{"formula": "amorphous Ga-Zn oxide (Ga:Zn = 1:2)", "case": "Zn atom (neighbours O at 1.95, 1.95 and 2.05 Å; H at 1.75 Å; nearest metal Zn at 2.86 Å; 1.75 Å from the defect) at interstitial H (charge -1; as H on metal; nearest metals Zn at 1.7 Å, Zn at 1.8 Å, Zn at 1.9 Å, Zn at 2.6 Å and Zn at 3.3 Å)", "xc": "HSE06 on r²SCAN geometries", "remark": "such values missed their lab check; a learned potential made the glass; usually not the lowest form at this charge", "quadrupole coupling C_Q of ⁶⁷Zn [MHz]": -22.3, "field-gradient asymmetry η": 0.10}